First-principles data

Within r2SCAN+rVV10, a freestanding 2H-phase MoS2 monolayer with one S atom replaced by O under 4% in-plane biaxial tension (remark: a lower bound, as the guest's own compounds aren't counted; not checked against measurements) is found to have a formation energy when neutral (Mo-rich, with O from O2 gas) of -2.13 eV and a formation energy when neutral (S-rich, with O from O2 gas) of -0.82 eV.

O_ad on free-standing ML 2H-WSe2 at 4% tensile biaxial strain was studied in HSE06 (remark: the same atoms are lower as another defect; not checked against measurements), where its formation energy when neutral (from O2 gas) equals 0.56 eV.

Within HSE06, an adatom of Al on free-standing monolayer 2H-WS2 (remark: depends on the cell's size; not checked against measurements) is found to have a formation energy when neutral (from fcc Al) of 2.58 eV.